{"compound": "trinickel silicide", "space_group": "Pm-3m", "system": "migration of a lattice Si atom into a neighboring V_Si site, 3.46 Å hop along (1, 0, 0) in fractional coordinates", "method": "r2SCAN", "remark": "not checked against measurements; not relaxed in its magnetic state", "forward hop barrier [eV]": 2.98}
{"compound": "Mo5Si3", "space_group": "I4/mcm", "system": "jump of one host Mo atom into a neighboring Mo vacancy, 3.02 Å jump with fractional vector 0.28, 0.08, 0.25, from the 16k Mo site to the 4b Mo site", "method": "PBEsol", "remark": "not checked against measurements", "forward hop barrier [eV]": 3.75, "reverse barrier height E_b(reverse) [eV]": 3.02}
{"compound": "ZrAl", "space_group": "Cmcm", "system": "migration of a lattice Al atom into a neighboring V_Al site, 4.28 Å hop along (1, -0.14, 0.5) in fractional coordinates", "method": "PBEsol", "remark": "not checked against measurements; not relaxed in its magnetic state; may depend on the cell's size; another atom leaves its site on the way", "forward hop barrier [eV]": 4.57}
{"compound": "Ru", "space_group": "P63/mmc", "system": "jump of one solute Mg atom into a neighboring Ru vacancy, 2.7 Å jump with fractional vector 1, 1, 0", "method": "r2SCAN", "remark": "not checked against measurements", "forward hop barrier [eV]": 0.76}
{"compound": "Ag", "space_group": "Fm-3m", "system": "jump of one solute Ta atom into a neighboring Ag vacancy, 2.9 Å jump with fractional vector 0, 0.5, 0.5", "method": "PBEsol", "remark": "not checked against measurements; not relaxed in its magnetic state", "forward hop barrier [eV]": 0.96}
{"compound": "Au", "space_group": "Fm-3m", "system": "jump of one solute Ni atom into a neighboring Au vacancy, 2.92 Å jump with fractional vector 0, 0.5, 0.5", "method": "r2SCAN", "remark": "not checked against measurements; sensitive to the k-points; not relaxed in its magnetic state", "forward hop barrier [eV]": 0.50}
{"compound": "W", "space_group": "Im-3m", "system": "jump of one solute Zn atom into a neighboring W vacancy, 2.74 Å jump with fractional vector 0.5, 0.5, 0.5", "method": "r2SCAN", "remark": "not checked against measurements", "forward hop barrier [eV]": 0.42}
{"compound": "Cu2Al3", "space_group": "P-3m1", "system": "migration of a lattice Al atom into a neighboring V_Al site, Al(1a) → Al(2d) jump, d = 2.94 Å, fractional displacement (0.33, 0.67, 0.35)", "method": "PBEsol", "remark": "not checked against measurements", "forward hop barrier [eV]": 0.43, "reverse barrier height E_b(reverse) [eV]": 0.63}
{"compound": "Ir", "space_group": "Fm-3m", "system": "jump of one solute W atom into a neighboring Ir vacancy, 2.72 Å jump with fractional vector 0, 0.5, 0.5", "method": "RPBE", "remark": "not checked against measurements", "forward hop barrier [eV]": 2.91}
{"compound": "Ta", "space_group": "Im-3m", "system": "jump of one solute In atom into a neighboring Ta vacancy, 2.86 Å jump with fractional vector 0.5, 0.5, 0.5", "method": "RPBE", "remark": "not checked against measurements", "forward hop barrier [eV]": 0.64}
{"compound": "Rh2Si", "space_group": "Pnma", "system": "migration of a lattice Si atom into a neighboring V_Si site, 3.46 Å hop along (-0.5, 0, -0.29) in fractional coordinates", "method": "r2SCAN", "remark": "not checked against measurements", "forward hop barrier [eV]": 2.61}
{"compound": "Al3Ir", "space_group": "P63/mmc", "system": "jump of one host Al atom into a neighboring Al vacancy, 2.64 Å jump with fractional vector 0, 0, 0.34, from the 4f Al site to an equivalent one", "method": "RPBE", "remark": "not checked against measurements; the lattice has imaginary phonons in one or more functionals; sensitive to the k-points", "forward hop barrier [eV]": 0.58}
{"compound": "cobalt monosilicide", "space_group": "P213", "system": "migration of a lattice Si atom into a neighboring V_Si site, 2.71 Å hop along (-0.19, 0.31, 0.5) in fractional coordinates", "method": "RPBE", "remark": "not checked against measurements; not relaxed in its magnetic state", "forward hop barrier [eV]": 0.91}
{"compound": "calcium disilicide", "space_group": "R-3m", "system": "migration of a lattice Si atom into a neighboring V_Si site, 3.87 Å hop between symmetry-equivalent Si sites (Wyckoff 6c, shortest bond Si–Si 2.38 Å), jump vector (0, 1, 0) in fractional coordinates", "method": "RPBE", "remark": "not checked against measurements; may depend on the cell's size", "forward hop barrier [eV]": 2.20}
{"compound": "Pt2Al3", "space_group": "P-3m1", "system": "migration of a lattice Al atom into a neighboring V_Al site, Al(1a) → Al(2d) jump, d = 3.04 Å, fractional displacement (0.33, 0.67, -0.35)", "method": "r2SCAN", "remark": "not checked against measurements", "forward hop barrier [eV]": 0.86, "reverse barrier height E_b(reverse) [eV]": 1.29}
{"compound": "Ni2Al3", "space_group": "P-3m1", "system": "jump of one host Ni atom into a neighboring Ni vacancy, 2.72 Å jump with fractional vector 0.33, 0.67, -0.29", "method": "RPBE", "remark": "not checked against measurements", "forward hop barrier [eV]": 2.42}